crystal & space group & case & theory & remark & result \\
\hline
Ba4 Cd1 Li3 Pd4 Zn4 & R3m, No. 160 & - & GGA-PBEsol & - & average volume per atom 24.0 Å³/atom \\
C8 Mo1 Nb4 Si3 & P3m1, No. 156 & (0001) biaxial strain, ε = +0.8% & r2SCAN meta-GGA & - & average volume per atom 12.7 Å³/atom \\
Nb3 P4 Ta1 & Cm, No. 8 & - & r2SCAN meta-GGA & - & E_f -1.08 eV/atom \\
S1 Se5 Ti2 V1 & P3m1, No. 156 & +3% [11-20]/[1-100] shear strain & rev-vdW-DF2 & - & average distance from each atom to its closest neighbor 2.491 angstrom; shortest S–X distance (X in the first shell) 2.362 angstrom; longest S–neighbour distance in the first coordination sphere 2.387 angstrom \\
Co3 Ta1 & R-3m, No. 166 & - & WC & - & DOS within ~0.4 eV of EF 1.109 states/eV per atom \\
ScIrCo2 & P4/mmm & on the lattice of ScIrRh2 & HSE06 hybrid DFT & - & DOS within ~0.2 eV of EF 0.387 states/eV per atom; degree of spin polarisation around EF -52.87 %; largest local spin magnetic moment μ_spin 1.986 μ_B \\
C1 Co6 Hf2 & Fm-3m, No. 225 & magnetic ordering: ferromagnetic & HSE06 hybrid DFT & doubtful: it includes the strain energy of another functional's geometry & E_f -0.08 eV/atom \\
Lu2 O6 Pt1 Zn1 & C2/m, No. 12 & - & GGA-PBEsol & doubtful: two programs disagree under PBEsol & average electron effective mass 1.03 mₑ \\
Ag1 Cu1 Sb6 Si4 & Cm, No. 8 & - & SevenNet-0 (machine-learned potential) & - & B0 52 GPa \\
O8 P2 Pd3 & P-1, No. 2 & - & r2SCAN meta-GGA & - & B0 55 GPa \\
Mn2Fe2Ni3 & R3m & - & r2SCAN meta-GGA & - & net spin moment 1.92 μB/atom \\
Nb11 Ta1 & Immm, No. 71 & - & GFN1-xTB (tight binding) & - & average volume per atom 18.8 Å³/atom \\